Calculated properties

ClLuO4Sb2 (#123) / r²SCAN / energy of formation -2.2 eV/atom